Q: What does PBEsol give for CaAl2Se4 (space group I422)?
A: The B<sub>0</sub> is 38 GPa.

Task: estimate the MACE-MPA-0 (machine-learned potential) result for Ba2SrLa4O9 (space group R3).
Answer: B<sub>0</sub> 86 GPa

Task: estimate the HSE06 result for ordered Sn<sub>0.5</sub>Si<sub>1.5</sub>GeN<sub>4</sub> (space group Pm).
Answer: B<sub>0</sub> 202 GPa

Q: What does HSE06+D3(BJ) give for Pt<sub>3</sub>Se<sub>4</sub>Te<sub>2</sub> (space group P3m1)?
A: The B<sub>0</sub> is 86 GPa.